[r²SCAN] In-Ga-Zn oxide (amorphous, 5:1:3 metal atomic ratio), In atom (bonded to 5 O and 1 H; to 5 O without the defect; 2.29 Å from the defect) at an O vacancy holding one H (charge +1; as H on metal; the missing O was bonded to 3 In and 1 Ga; nearest metals Ga at 1.8 Å, In at 2.2 Å, In at 2.3 Å, In at 2.3 Å and In at 3.4 Å) (remark: such values missed their lab check, which had only other elements; a learned potential made the glass): quadrupole coupling constant C_Q of ¹¹⁵In = -294 MHz, electric field gradient asymmetry parameter = 0.22
[ωB97M-V/SMD//B3LYP-D4] bond-cleaving attack of water, assisted by F⁻, on the Si–N bond of the Si3N4 cluster model Si(OH)₃-NH₂ in the aqueous phase, 3 extra explicit H2O, [etchant] = 1 M, associative pathway (remark: this method missed its lab check; a lower path may exist; ωB97M-V's Si-N barriers are far below those from measured etch rates): gas-phase electronic term ΔE‡_gas of the Gibbs energy of activation at 25 °C = -31.1 kJ mol⁻¹, implicit solvation contribution to the free energy barrier at 25 °C = 31.7 kJ mol⁻¹, ΔZPE‡ at 25 °C = 6.7 kJ mol⁻¹, thermal enthalpy contribution to the Gibbs free energy of activation at 25 °C = -1.4 kJ mol⁻¹, −TΔ‡S (25 °C) = 52.4 kJ mol⁻¹
[DFT-LDA] w-AlN:B with B at 4.17% of cation sites, (0001) film, 0% biaxial strain, one Al₄₆B₂N₄₈ SQS (remark: not checked against measurements): cell length a = 3.067 Å, c-axis lattice constant = 4.911 Å
[PBEsol ΔSCF on r²SCAN+rVV10 geometries] Mo(110), with half a layer of O in threefold hollows (2×1), C atom (bonded to H, O and 2 C) of intact adsorbed AlMe2(OiPr), coverage 0.89 per nm² (remark: not checked against measurements; at best metastable, as a reacted form is lower): core-level C 1s binding-energy shift (relative to C bonded to H, O and 2 C in gaseous AlMe2(OiPr), after adding the adsorbate-free surface's work function) = -0.69 eV
[ωB97X-D3(BJ)] gaseous MoCp2(OMe)2⁺, doublet, cation of: bis(cyclopentadienyl)dimethoxomolybdenum: smallest molybdenum–carbon internuclear separation (central atom to ligand) = 2.323 Å, maximum centre-to-ligand Mo–C distance = 2.392 Å, smallest molybdenum–oxygen internuclear separation (central atom to ligand) = 1.920 Å, maximum centre-to-ligand Mo–O distance = 1.932 Å, θ(Cp-Mo-Cp) = 133 degrees, ∠(Cp–Mo–O)_min = 105 degrees
[r²SCAN+rVV10] MFM capacitor of tetragonal (P4mm) BaTiO₃ (001) with its Rh-terminated RhAl(001) top and bottom electrodes shorted, single-domain BaO-terminated slab, 17 cation layers thick, CsCl-type RhAl constrained to the slab's in-plane lattice, abrupt contacts (remark: this method missed its lab check; the electrode is strained by up to 5.7%; includes any change in the interface's bonding): n-type Schottky barrier for P away from the electrode relative to P toward it = -0.04 eV, thick-film-scaled change in the interfacial barrier EC − EF on ferroelectric switching (P away from minus toward the electrode) = -0.04 eV, λ_eff of the electrode/film interface = -0.006 Å
[r²SCAN] gallium monoarsenide, point defect As_Ga, net charge 0 e (remark: such values missed their lab check, which had only other elements; one k-point can split like atoms by about 0.3 eV): initial-state EB(defective) − EB(pristine) for Ga 2p, averaged over 6 atoms 4.0 Å from the defect center = 0.02 eV, initial-state EB(defective) − EB(pristine) for Ga 2p, averaged over 5 atoms 4.1 Å from the defect center = -0.03 eV
[rev-vdW-DF2//r²SCAN+rVV10] clean (0001) facet of Ru, tetrakis(dimethylamido)hafnium adsorbed on a full inhibitor layer of pivalic acid (bound by tBuCOOH → C5H9O2* + ½ H2; 3.8 per nm²), 1.57 nm² periodic slab model (remark: not checked against measurements): adsorption energy for molecular (undissociated) adsorption, negative if favourable = -0.57 eV
[HSE] an O vacancy with added 2 F near the interface of amorphous Al2O3 on amorphous InGaZnO4, 1.6 Å into the amorphous InGaZnO4 from interface 2 (remark: one site in one model; includes a wider rearrangement of the stack; a lower structure may be missing; not checked against measurements): binding energy relative to 2 separated F interstitials 6.3 Å deep in amorphous InGaZnO₄ (positive for binding), with the Fermi level at the a-InGaZnO₄ VBM = -4.18 eV, F binding energy, positive when bound, referenced to 2 separate F_i 6.3 Å into a-InGaZnO₄, EF at mid-gap of a-InGaZnO₄ = 1.07 eV, Eb (positive = bound) vs. 2 isolated interstitial F atoms 6.3 Å into a-InGaZnO₄, EF at the CBM of a-InGaZnO₄ = 1.33 eV
[r²SCAN] N on O's site in amorphous In-Zn oxide (In:Zn = 1:2), at an O site originally bonded to Zn at 1.88 Å, Zn at 1.92 Å, Zn at 1.94 Å, Zn at 2.12 Å (remark: a learned potential made the glass; not checked against measurements, and a related check on crystals missed; a single hole may be bound too weakly; one site in one model; in a larger cell the conduction band may take its electrons): (0/-) defect level below the bottom of the conduction band = -0.07 eV, acceptor ionization energy (0/-) = 0.98 eV
[harmonic transition-state theory on r²SCAN+rVV10//rev-vdW-DF2] COOH(a) → CO₂(a) + H(a) on the Rh(211) facet (remark: the same calculation in rev-vdW-DF2 missed its lab check on barriers; the slab's lower magnetic state isn't used): log10 k_fwd (s⁻¹) at 200 °C = 5.9, log10 k_fwd (s⁻¹) at 300 °C = 7.2, log10 k_fwd (s⁻¹) at 400 °C = 8.2, log10 of the reverse reaction rate per site in s⁻¹ at unit coverages and 300 °C = 2.5
[GGA-PBEsol] hydroxylated α-Al2O3(0001), with 15.3 bridging OH per nm², band of the bend of OH bonded to two Al (the 2nd highest in wavenumber of 3 such; 2 modes per cell) at the reacting site before the step O-H* + SiMe2(NMe2)2 → O-SiMe2(NMe2)* + HNMe2, 1.4 nm² cell (remark: not checked against measurements; less sure, as it couples to atoms that were held): absolute IR intensity A per cell (E-field perpendicular to the surface) = 5.7 km/mol
[r²SCAN+rVV10] β-Si3N4(0001) with 6.0 NH2 and 6.0 NH per nm², band of the bend of NH bonded to two Si (mixed with the wag of NH2 bonded to Si; torsion of NH2 bonded to Si; the 3rd highest in wavenumber of 3 such; one mode per cell) at the reacting site after the step Mo(CO)6 → Mo(CO)5* + CO, 1.5 nm² cell (remark: not checked against measurements; the product may have lower forms): absolute IR intensity A per cell (E-field perpendicular to the surface) = 3.7 km/mol
[harmonic transition-state theory on optB88-vdW//rev-vdW-DF2] scission of SiH₂CH₂CHCH₂* into SiHCH₂CHCH₂* and H* on the (011) face of IrSi terminated by Si (axes b < a < c) (remark: the same calculation in rev-vdW-DF2 missed its lab check on barriers): log10 k_fwd (s⁻¹) at 200 °C = 10.2, log10 k_fwd (s⁻¹) at 300 °C = 10.7, log10 k_fwd (s⁻¹) at 400 °C = 11.1, log10 of the reverse reaction rate per site in s⁻¹ at unit coverages and 300 °C = 9.5
[ωB97M-V//ωB97X-D3(BJ)] gaseous AlCl(OSiH3)⁻, anion of: chloro(siloxo)aluminium: spin degeneracy of the electronic ground state = 1
[GGA-PBEsol] perovskite SrTiO3 with 1 La for Sr and 1 Al for Ti in 4 formula units, lowest arrangement found, (110) film at -2% biaxial strain, space group Pm, pseudocubic axes a ≤ b (remark: not checked against measurements; for one orientation of the dopants; the cell is polar, so this may be a frozen ferroelectric's response; its symmetry isn't settled; omits the quantum motion that keeps real SrTiO3 non-polar; includes local shifts around the defects): P_ion (formal charges) = 1.5 μC cm⁻²
[rev-vdW-DF2//r²SCAN+rVV10] bare amorphous HfO₂ surface, etch step *OH + *OH → *O + H2O(g) (H2O forming from OH and a neighbouring OH; once the site has reacted with 2 HBr), in-plane supercell area: 1.19 nm2 (remark: not checked against measurements; one patch of a glass that a learned potential made; the initial surface may have a lower form): ΔEr for forming the separated products = 1.57 eV, reaction energy with the products still adsorbed = 0.48 eV
[B3LYP-D4/C-PCM with no outer waters] Fe(C₂H₂O₂S)(H₂O)₄⁺ (aq), octahedral, sextet, ligand bound by 1 carboxyl O and 1 thiol S; ligand, in any protonation state: thioglycolate (remark: a ligand is largely a radical, so the oxidation state is only formal): largest harmonic wavenumber = 3820 1/cm
[DFT-LDA] Y-substituted GaN in the layered hexagonal phase, kept flat, with Y at 16.7% cation-site occupancy, zero pressure, one Ga₄₀Y₈N₄₈ SQS (remark: not checked against measurements): cell length a = 3.397 Å, c-axis lattice constant = 4.682 Å
[PW6B95-D3(BJ)//ωB97X-D3(BJ)] product complex of the gas-phase reaction CoCp2 + Si(OH)(NH2)3 → Co(OSi(NH2)3)Cp + CpH, doublet; second reactant: a molecular model of a silanol on nitride; surface modeled: silicon nitride (remark: not checked against measurements): enthalpy at 298 K with respect to the infinitely separated reactants = 36.3 kJ mol⁻¹
[optB88-vdW//r²SCAN+rVV10] amorphous TiO2 with 4.1 OH per nm², reaction O-H* + TiCl4 → O-TiCl3* + HCl at a full inhibitor layer of aniline (bound by aniline + OH* → C6H6N* + H2O; 2.7 per nm²), 1.46 nm² cell (remark: not checked against measurements; one patch of a glass that a learned potential made): TS energy relative to separated reactants = -1.20 eV, transition-state energy relative to the adsorbed state = 0.72 eV, ΔE‡ shift of the TS level by the inhibitor (inhibited − uninhibited, best site on each) = -0.21 eV, adsorbed-product state energy with respect to the isolated reactants = -1.22 eV, overall energy change of reaction from isolated reactants to isolated products = -0.84 eV
[r²SCAN-D4/SMD//B3LYP-D4] aqueous cleavage of the Ge-O bond of Ge(GeH3)3-OH (a cluster model of germanium) by HF with H3O⁺, 3 additional explicit water molecules, 1 M preassociated etchant, associative pathway (remark: this method missed its lab check; the change with temperature is unreliable): log10(k_Eyring/s⁻¹) per bond at 80 °C with 1 mol/L pre-associated etchant = 8.4
[ωB97M-V//ωB97X-D3(BJ)] gas-phase dissociative ionization e⁻ + ZnCl2(NHMe2) → ZnCl(NHMe2) + Cl⁺ + 2 e⁻ (remark: not checked against measurements): thermochemical threshold at 0 K = 17.68 eV
[HSE06 on r²SCAN geometries] silicon (space group Fd-3m) substitutionally doped with arsenic to 7.7×10²⁰ atoms/cm³ (1.56 atomic percent), periodic charge-neutral doping, pristine r2SCAN lattice constants, SOC not included (remark: this method missed its lab check): calculated band gap change of the undoped host at the same electron concentration in a jellium background = -0.024 eV, electron optical effective mass (undoped host, same electron concentration, jellium background) = 0.351 m_0, unscreened plasma frequency of the undoped host with the same number of electrons in a jellium background = 1.75 eV
[HSE06-D3(BJ)//r²SCAN+rVV10 with a CCSD(T) cluster correction] amorphous SiO2 with 4.1 F per nm², etch step (*O)SiF3 + CH3F(g) → *OCH3 + SiF4(g) (CH3F breaking the last Si-O back bond; once the site has reacted with 1 HF), at the Si that starts bonded to F at 1.56, F at 1.57, F at 1.57 and O at 1.61 Å, whose 1.61 Å bond breaks, 1.45 nm² cell (remark: not checked against measurements; one patch of a glass that a learned potential made; one site of one small amorphous model; the surface is metastable, as it has a lower form): E_ads of the reactant (negative if bound) = -0.15 eV, relative energy of the separated products (separated reactants = 0) = -0.07 eV, reaction energy before product desorption (relative to isolated reactants) = -0.44 eV
[PBEsol + Landauer transport] 88-degree asymmetric boundary where the (9 2 -1) face of one C11b WSi₂ grain meets the (-4 3 -19) face of another (remark: the same calculation in r2SCAN missed its lab check on pure metals' clean boundaries; a form of nearly equal energy has another resistance; sensitive to the cell, as the crystal has few channels): area-specific resistance = 20.0 fΩ m², average reflection probability R for electrons incident from the (9 2 -1) grain = 72.7 %, average reflection probability R for electrons incident from the (-4 3 -19) grain = 77.8 %, conductance per area from the Landauer formula = 0.03771 ×10¹⁵ S/m²
[r²SCAN+rVV10] polar orthorhombic (Pca21) HfO2 with Ce on 12.5% of the cation sites, (111) film at -2% biaxial strain, one quasi-random Hf28Ce4O64 cell (remark: not checked against measurements): cell length a = 5.221 Å, b-axis length = 5.042 Å, c-axis lattice constant = 5.084 Å
[PBE0-D3(BJ)] gaseous Zn(vinyl)2: permanent dipole moment = 0.10 D, HOMO level = -7.41 eV, calculated HOMO/LUMO gap, ΔEH-L = 6.66 eV, vibrational zero-point energy = 218.1 kJ mol⁻¹, standard molar entropy S°_m(298 K) = 352 J/(mol K), harmonic frequency of the strongest IR band = 994 1/cm
[scalar-relativistic r²SCAN] an isolated pair of neutral La atoms, lowest electronic state found, spin-unrestricted (remark: spin-contaminated, so the true ground state's may differ): net number of unpaired spins at a separation of 1.3 Å = 2, net number of unpaired spins at a separation of 2.2 Å = 0.00, net number of unpaired spins at a separation of 2.4 Å = 0.00
[r²SCAN-D4/SMD//B3LYP-D4] Ga–P bond scission in aqueous Ga(OH)₂(H₂O)-PH₂, a molecular model of GaP, by H2O with the aid of NH₃, 1 M etchant, +3 explicit H2O, hydrolytic cleavage (remark: this method missed its lab check; in ωB97M-V/SMD it lies below a neighboring minimum, so is no barrier from that side; includes the metal's uptake of water; the metal may hold too few waters): free-energy change from the separated reactants to the second transition state (Ga–P bond scission accompanied by hydrogen transfer) at 25 °C = -4.5 kJ mol⁻¹
[r²SCAN+rVV10//rev-vdW-DF2] SiCl₃N(CH₃)₂ on Si-terminated Mo₅Si₃(110) (remark: the same calculation in rev-vdW-DF2 missed its lab check on binding energies): harmonic free energy of adsorption at 10 Pa and 200 °C = 0.73 eV, harmonic free energy of adsorption at 10 Pa and 300 °C = 0.99 eV, harmonic free energy of adsorption at 10 Pa and 400 °C = 1.26 eV
[r²SCAN ΔSCF on HSE06 geometries] amorphous In₃GaZn₂O₈ capped with amorphous Al₂O₃, O atom (bonded to 1 Al at 1.74 Å and 2 In at 2.00 to 2.14 Å; 2.2 Å into the amorphous In3GaZn2O8 from the interface) in a stack (remark: atoms' shifts narrowly missed their lab check; one small model of the interface): O 1s CLS vs. mean BE inside a-In₃GaZn₂O₈ = -0.27 eV